Simulation summary

Formula; Case; Theory; Remark; Result
otherwise clean InN(101̄0) surface; reaction H* + H* → H2(g) (recombinative desorption) at two top atoms that face each other across a trough (In-H and N-H), 1.61 nm² cell; RPBE//r2SCAN+rVV10; r2SCAN+rVV10 missed its lab check on barriers; "activation barrier 1.48 eV; reverse barrier (from the adsorbed products) 0.13 eV; overall barrier (largest rise from any state to a later one, desorption included) 1.48 eV"
clean (110) surface of Ta; reaction N2H4 → NHNH2* + H* (dissociative adsorption), 1.23 nm² cell; RPBE//r2SCAN+rVV10; r2SCAN+rVV10 missed its lab check on barriers; "activation barrier (from the adsorbed state) 0.46 eV; transition-state energy (relative to the separated reactants) -0.48 eV; reverse barrier 2.08 eV"
β-Si₃N₄(0001) slab with 6.0 NH₂ and 6.0 NH surface sites per nm²; "reaction Ga-N-H* + SiH2I2 → Ga-N-SiH2I* + HI (next cycle's ligand exchange; following N-H* + GaMe3 → N-GaMe2* + CH4 and then N-GaMe2* + NH3 → N-GaMe(NH2)* + CH4 and then N-GaMe(NH2)* + NH3 → N-Ga(NH2)2* + CH4; the grafted Ga is bonded to one N and one NH2 of the surface), 1.50 nm² cell"; r2SCAN+rVV10; "this method missed its lab check on barriers; a higher saddle may lie on the way"; "activation barrier (from the adsorbed state) 1.45 eV; transition-state energy (relative to the separated reactants) -0.22 eV; reverse barrier (from an intermediate) 1.46 eV; overall barrier (largest rise from any state to a later one, desorption included) 1.51 eV"
β-ZrF₄ (100) facet; "ligand transfer F* + TiCl4 → Cl* + TiFCl3, which hands Cl to a top Zr atom (originally bonded to 6 F; already with 2 Cl in place of as many F), 1.54 nm² cell"; RPBE//r2SCAN+rVV10; "r2SCAN+rVV10 missed its lab check on barriers; a higher saddle may lie on the way; other bonds change too; the barrier may be largely the molecule's release from another site; the saddle may be that of another motion"; "activation barrier (from the adsorbed state) 0.61 eV; transition-state energy (relative to the separated reactants) 1.40 eV; reverse barrier (from an intermediate) 0.91 eV; overall barrier (largest rise from any state to a later one, desorption included) 1.40 eV"
densified amorphous SiO₂ network; reaction Si-O + NH3 → Si-NH2 + H-O of one molecule with one Si-O bond, at one 1.62 Å bond picked as typical, with the attacked Si bonded to 4 O, and the leaving O to 2 Si at an angle of 137° to the bond; PBE0-D3(BJ) on r2SCAN+rVV10 geometries; "barely checked against measurements; the glass is a bond-switching model; other bonds change too; probably about 0.2 eV too low, to judge by coupled cluster on molecules; includes the molecule's move from another atom, where it may react more easily; the attacked bond doesn't fully break"; activation barrier (from the molecule's lowest state beside the bond) 2.41 eV
bare InAs(110); reaction Ti(NMe2)4 → Ti(NMe2)3* + NMe2* (dissociative adsorption), 1.57 nm² cell; RPBE//r2SCAN+rVV10; "r2SCAN+rVV10 missed its lab check on barriers; a higher saddle may lie on the way; the saddle covers only a later part of the step"; "activation barrier (from the adsorbed state) 0.75 eV; transition-state energy (relative to the separated reactants) 1.34 eV; overall barrier (largest rise from any state to a later one) 1.34 eV"
H:In₀.₅Ga₀.₅P(001)-2×2; "reaction Ga(C2H5)3(g) + H* → Ga(C2H5)2* + C2H6(g) (exchange with a surface group; the molecule's C atom bonds to the surface group's H atom, and the rest of the molecule stays on the surface) at a surface P atom, one H on each dimer, 1.28 nm² cell"; r2SCAN+rVV10; "not checked against measurements; one random arrangement of the alloy"; "activation barrier (from the adsorbed state) 0.96 eV; transition-state energy (relative to the separated reactants) -0.36 eV; reverse barrier (from the adsorbed products) 1.23 eV; overall barrier (largest rise from any state to a later one, desorption included) 0.96 eV"
2×1-reconstructed silicon (001) surface passivated with hydrogen; reaction CH3(g) + H* → CH4(g) (abstraction by a radical) at a surface Ge atom next to Si, 2.36 nm² cell; HSE06-D3(BJ)//r2SCAN+rVV10 with a CCSD(T) cluster correction; r2SCAN+rVV10 missed its lab check on barriers; "activation barrier (from the adsorbed state) 0.12 eV; transition-state energy (relative to the separated reactants) -0.02 eV; reverse barrier (from the adsorbed products) 1.62 eV; overall barrier (largest rise from any state to a later one, desorption included) 0.15 eV"
non-crystalline Ga₂O₃; reaction Ga-O + NH3 → Ga-NH2 + H-O of one molecule with one Ga-O bond, at one 1.88 Å bond picked as typical, with the attacked Ga bonded to 4 O, and the leaving O to 3 Ga at angles of 123° and 136° to the bond; r2SCAN on r2SCAN+rVV10 geometries; "barely checked against measurements; a learned potential made the glass; other bonds change too; probably about 0.2 eV too low, to judge by coupled cluster on molecules; the search is unsure in glasses with a metal; includes the molecule's move from another atom, where it may react more easily; the attacked bond doesn't fully break"; activation barrier (from the molecule's lowest state beside the bond) 1.53 eV
otherwise clean Ge(001)-2×1 with an in-plane strain of −3.0%; "reaction SiH2* → SiH* + H* (decomposition of an adsorbed fragment; the group's H moves to a surface Ge atom that is bonded to its site) bridging neighbouring atoms of two dimers in one row (Ge and Ge), 2.41 nm² cell"; HSE06-D3(BJ)//r2SCAN+rVV10; "r2SCAN+rVV10 missed its lab check on barriers; a state with two lone dangling bonds may have a lower, spin-polarized form"; "activation barrier 1.24 eV; reverse barrier 0.71 eV"
4H-SiC(112̄0) with hydrogen surface termination; "reaction SiH2Cl2(g) + H* → SiH2Cl* + HCl(g) (exchange with a surface group; the molecule's Si atom gives one of its own H atoms to the leaving group, and takes the surface's) at a surface Si atom, 1.07 nm² cell"; HSE06-D3(BJ)//r2SCAN+rVV10 with a ωB97M-V cluster correction; "not checked against measurements; a lower path may exist"; "activation barrier (from the adsorbed state) 2.84 eV; transition-state energy (relative to the separated reactants) 2.45 eV; reverse barrier (from the adsorbed products) 1.87 eV; overall barrier (largest rise from any state to a later one, desorption included) 2.84 eV"
non-crystalline GeSe₂; reaction Se-Se + CH3OH → Se-OCH3 + H-Se of one molecule with one Se-Se bond, at one 2.35 Å bond picked as typical, with the attacked Se bonded to 1 Se and 1 Ge, and the leaving Se to 1 Se and 1 Ge at an angle of 97° to the bond; r2SCAN+rVV10; "barely checked against measurements; a learned potential made the glass; probably about 0.2 eV too low, to judge by coupled cluster on molecules"; activation barrier (from the molecule's lowest state beside the bond) 2.52 eV
hydroxylated MgO(111) with 13.1 bridging OH per nm²; reaction O-H* + TiCl4 → O-TiCl3* + HCl (first ligand exchange), 0.91 nm² cell; RPBE//r2SCAN+rVV10; "r2SCAN+rVV10 missed its lab check on barriers; a lower path may exist; the path was followed in a higher electronic state; the saddle may be that of another motion"; "activation barrier (from an intermediate) 0.44 eV; transition-state energy (relative to the separated reactants) 0.43 eV; reverse barrier (from the adsorbed products) 1.05 eV; overall barrier (largest rise from any state to a later one, desorption included) 0.44 eV"
hydroxylated α-Al2O3(0001), with 15.3 bridging OH per nm²; "reaction (O)2AlEt* + H2O → (O)2Al(OH)* + C2H6 (co-reactant's ligand exchange; following O-H* + AlEt3 → O-AlEt2* + C2H6 and then O-H* + O-AlEt2* → (O)2AlEt* + C2H6; the grafted Al is bonded to two O and one OH of the surface), 1.37 nm² cell"; RPBE//r2SCAN+rVV10; r2SCAN+rVV10 missed its lab check on barriers; "activation barrier (from the adsorbed state) 1.11 eV; transition-state energy (relative to the separated reactants) 0.84 eV; reverse barrier (from the adsorbed products) 2.32 eV"
otherwise H-covered Si(001)-2×1 with unrebonded SB steps; "reaction SiCl3* + H* → SiCl2* + HCl(g) (elimination from an adsorbed fragment; the group's Cl leaves with the other site's H) at two neighbouring atoms of a step's edge (Si-SiCl3 and Si-H), 4.73 nm² cell"; r2SCAN+rVV10; "not checked against measurements; a lower path may exist"; activation barrier 3.20 eV
H:InP(001)-2×2; "reaction Zn(CH3)2(g) + H* → ZnCH3* + CH4(g) (exchange with a surface group; the molecule's C atom bonds to the surface group's H atom, and the rest of the molecule stays on the surface) at a surface P atom, one H on each dimer, 1.39 nm² cell"; HSE06-D3(BJ)//r2SCAN+rVV10; not checked against measurements; "activation barrier (from the adsorbed state) 0.99 eV; transition-state energy (relative to the separated reactants) 0.28 eV; reverse barrier (from the adsorbed products) 1.71 eV; overall barrier (largest rise from any state to a later one, desorption included) 0.99 eV"